Calculated properties

monoclinic molybdenum ditelluride (P2_1/m); r²SCAN+D4; magnetic moment 0.00 Bohr magnetons per atom
triclinic thionyl chloride (P-1); r²SCAN+rVV10; magnetic moment 0.00 Bohr magnetons per atom
monoclinic ScTi2Se4 (C2/m); r2SCAN meta-GGA; maximum local magnetic moment 0.91 μ_B; saturation magnetization 0.18 T; modulus of the electron spin polarization P(EF) 14 %; energy by which FM order is favored over the best competing order 5 meV per magnetic atom
zinc-blende gallium phosphide; HSE06 hybrid DFT; calculated direct band gap 2.80 eV [measured: smallest direct gap = 2.89 eV (zincblende, 0 K)]
LiOsO4 (P2/c); r²SCAN+rVV10 (remark: the magnetic order is undecided); maximum local magnetic moment 0.06 μ_B; saturation magnetization 0.01 T; modulus of the electron spin polarization P(EF) 5 %; energy by which FM order is favored over the best competing order 0.0 meV per magnetic atom
KAgTe2 (P4/nmm); r2SCAN meta-GGA; cell volume per atom 31.6 Å³/atom
monoclinic Cs2PdIrO4 (C2/m); r2SCAN meta-GGA; formation enthalpy -1.10 eV/atom
Ca2Co3O8 (P-1); r²SCAN+U+rVV10; formation enthalpy -1.73 eV/atom
cubic YCrF6 (Fm-3m); harmonic phonons (r²SCAN+U, with PBE+U's Born charges); softest zone-centre optic mode frequency (r²SCAN+U, negative when imaginary) -30 cm-1; r2SCAN+U maximum zone-center phonon frequency without the nonanalytic correction 650 cm-1; lowest phonon frequency at cell-doubling wave vectors (r2SCAN+U, negative if imaginary) -29 cm-1; largest imaginary phonon frequency (r2SCAN+U, reported as negative, 0 if none) -30 cm-1; maximum phonon frequency (r2SCAN+U) 669 cm-1
RbSnI3 (Pnma); DFT (PBE); formation enthalpy -0.94 eV/atom
K4Nb4V2O17 (Cm); r2SCAN meta-GGA; magnetic moment 0.00 Bohr magnetons per atom
monoclinic AgHg4O4F (C2/c); r²SCAN+rVV10; ρ 10.54 g/cc; decomposition energy (negative if stable) 4 meV atom⁻¹; energy of cohesion 2.44 eV/atom
cubic KCo2F6 (F-43m); HSE06 hybrid DFT; magnetic moment 0.00 Bohr magnetons per atom
Cs2PtP2 (Cmcm); HSE06 hybrid DFT; calculated band gap 1.50 eV
orthorhombic EuRuGa2 (Cmcm); r2SCAN meta-GGA; maximum local magnetic moment 6.71 μ_B; saturation magnetization 1.02 T; modulus of the electron spin polarization P(EF) 19 %; energy by which FM order is favored over the best competing order 6.3 meV per magnetic atom
rhombohedral TlErS2 (R-3m); DFT (PBE) (remark: 4f moments left out); magnetic moment 0.00 Bohr magnetons per atom